Simulation summary

DFT-HSE06 predicts that Sc₂SnTe₄ (space group C2/m) has a calculated band gap of 0.37 eV.
DFT-r2SCAN gives Mg₃₆MnIr₁₇ (space group P4/mmm) a volume of 16.7 Å³ per atom.
DFT-r2SCAN gives BaAuAs (space group P6₃/mmc) a formation energy of -1.09 eV per atom.
DFT-r2SCAN gives Nb₃₆Ga₁₇SiC₁₈ (space group P6̄m2) a magnetic moment of 0.00 μB per atom.
DFT-r2SCAN predicts that Sr6Ga7O16 (space group I-43d) has a shear modulus of 38 GPa and a Young's modulus of 100 GPa.
DFT-r2SCAN predicts that CaLaNi₂Ge₂ (space group P3̄m1) (remark: the magnetic order is undecided) has a largest atomic moment of 0.19 μB, a magnetisation of 0.00 T, a size of the spin polarisation at Fermi level of 0.00 % and a lead of parallel spins over the best other order of -1 meV per magnetic atom.
optB86b-vdW predicts that As2Te2Se (space group R-3m) has a magnetic moment of 0.00 μB per atom.
DFT-r2SCAN predicts that ordered Mg₀.₇₅Zn₀.₂₅O (space group Pm3̄m) has a depth of the self-trapped hole's level of 1.09 eV and a hole self-trapping energy of 0.104 eV.
DFT-r2SCAN predicts that a neutral O vacancy in BaBi2O6 (space group P-31m) has a change of the net moment by a vacancy of 0.00 μB.
r2SCAN+rVV10 gives the (001) surface of MoO₃-II a semilocal electron affinity of 6.56 eV and a semilocal ionisation energy of 8.89 eV. As measured, MoO3 (Pnma) has an electron affinity of 6.4 eV and an ionisation energy of 9.5 eV.
DFT-r2SCAN predicts that Sc₂CSb (space group P6₃/mmc) has a density of 5.16 g/cm³, an energy above competing phases of 5 meV/atom, a cohesive energy of 5.43 eV/atom and a states at Fermi level of 0.27 per eV per atom.
r2SCAN+rVV10 predicts that CsDyHgTe₃ (space group Cmcm) (remark: 4f moments left out) has a magnetic moment of 0.00 μB per atom.